DFT results

Calculations on Ru(dmbd)(CO)3 adsorbed on Ru(10-15) precovered with 5.9 NH per nm² (1.69 nm² cell, dmbd: 2,3-dimethylbutadiene) with RPBE//rev-vdW-DF2 (remark: the same calculation in rev-vdW-DF2 missed its lab check on clean surfaces; the layer rearranges into a higher form than its reference, and a lower one may exist; an adsorbed state may be short-lived; it may split as it lands; the search may have missed a lower arrangement of the layer) yield a change in adsorption energy relative to the clean surface (positive = weaker binding) of 1.60 eV.
Calculations on CH3 adsorbed on Al-terminated θ-CuAl2(001) precovered with 3.3 dmap per nm² (1.83 nm² cell, dmap: 1-dimethylamino-2-propoxide) with RPBE//rev-vdW-DF2 (remark: the same calculation in rev-vdW-DF2 missed its lab check on clean surfaces; the clean surface's cell may differ in width) yield a change in adsorption energy relative to the clean surface (positive = weaker binding) of -0.26 eV.
With r2SCAN+rVV10//rev-vdW-DF2, we obtain for atomic H adsorbed on Mo(110) precovered with 1.1 PhMe per nm² (A = 1.75 nm²) (remark: the same calculation in rev-vdW-DF2 missed its lab check on clean surfaces; the clean surface's cell may differ in width) a change in adsorption energy relative to the clean surface (positive = weaker binding) of -0.01 eV.
With RPBE//rev-vdW-DF2, we obtain for SiH3CH3 adsorbed on the mixed cobalt/silicon-terminated (100) face of CoSi already covered with 6.8 CH3 species per square nanometer (A = 1.17 nm²) (remark: the same calculation in rev-vdW-DF2 missed its lab check on clean surfaces; it may split as it lands) a change in adsorption energy relative to the clean surface (positive = weaker binding) of 1.19 eV.
Calculations on ScCp3 adsorbed on Al/Sc-terminated Al3Sc(111) precovered with 6.9 CH3 per nm² (A = 2.03 nm²) with optB88-vdW//rev-vdW-DF2 (remark: the same calculation in rev-vdW-DF2 missed its lab check on clean surfaces; it binds differently on the clean surface) yield a change in adsorption energy relative to the clean surface (positive = weaker binding) of 0.67 eV.
Calculations on SiH3CH3(ads) on TiSi2(111) (C54 phase, Si-terminated, precovered with CH3CH(CH3)O at 4.4 × 10¹⁴ cm⁻²) (A = 1.36 nm²) with rev-vdW-DF2 (remark: this method missed its lab check on clean surfaces; the surface itself rearranges; the layer rearranges into a lower form than its reference; an adsorbed state may be short-lived; the search may have missed a lower arrangement of the layer; it binds differently on the clean surface) yield a change in adsorption energy relative to the clean surface (positive = weaker binding) of 0.23 eV.
With RPBE//rev-vdW-DF2, we obtain for NO/Ir(111) precovered with hfac at a density of 1.9 nm⁻² (1.61 nm² cell, hfac: hexafluoroacetylacetonate) (remark: the same calculation in rev-vdW-DF2 missed its lab check on clean surfaces; the clean surface's cell may differ in width) a change in adsorption energy relative to the clean surface (positive = weaker binding) of 0.21 eV.
Calculations on Si2H6 adsorbed on Si-terminated NbSi2(10-12) precovered with 9.1 Cl per nm² (1.53 nm² cell) with RPBE//rev-vdW-DF2 (remark: the same calculation in rev-vdW-DF2 missed its lab check on clean surfaces; the surface itself rearranges; the layer rearranges into a lower form than its reference; an adsorbed state may be short-lived; it may split as it lands; the layer has a lower arrangement that the search missed; the search may have missed a lower arrangement of the layer; may include a further rebuilding of the surface; it binds differently on the clean surface) yield a change in adsorption energy relative to the clean surface (positive = weaker binding) of 0.35 eV.
With optB88-vdW//rev-vdW-DF2, we obtain for CH3CHOH adsorbed on Rh(111) precovered with 1.3 hfac per nm² (1.57 nm² cell, hfac: hexafluoroacetylacetonate) (remark: the same calculation in rev-vdW-DF2 missed its lab check on clean surfaces; the clean surface's cell may differ in width) a change in adsorption energy relative to the clean surface (positive = weaker binding) of -0.36 eV.
With optB88-vdW//rev-vdW-DF2, we obtain for Co(iPr-amd)2 adsorbed on Si-terminated CoSi2(111) precovered with 4.0 CH3 per nm² (1.49 nm² cell, iPr-amd: N,N'-diisopropylacetamidinate) (remark: the same calculation in rev-vdW-DF2 missed its lab check on clean surfaces; it binds differently on the clean surface) a change in adsorption energy relative to the clean surface (positive = weaker binding) of 1.14 eV.
Calculations on SiH3N(CH3)2 adsorbed on Ru/Si-terminated CsCl-type RuSi(110) precovered with 7.2 Cl per nm² (0.97 nm² cell) with RPBE//rev-vdW-DF2 (remark: the same calculation in rev-vdW-DF2 missed its lab check on clean surfaces; the surface itself rearranges; the layer rearranges into a higher form than its reference, and a lower one may exist; it may split as it lands) yield a change in adsorption energy relative to the clean surface (positive = weaker binding) of 1.15 eV.
With optB88-vdW//rev-vdW-DF2, we obtain for Si3H8 adsorbed on Si-terminated TaSi2(10-12) precovered with 15.7 F per nm² (A = 1.53 nm²) (remark: the same calculation in rev-vdW-DF2 missed its lab check on clean surfaces; the surface itself rearranges; the layer rearranges into a lower form than its reference; an adsorbed state may be short-lived; it may split as it lands; the layer has a lower arrangement that the search missed; the search may have missed a lower arrangement of the layer; may include a further rebuilding of the surface; the clean surface was searched harder than the layer; it binds differently on the clean surface) a change in adsorption energy relative to the clean surface (positive = weaker binding) of 0.38 eV.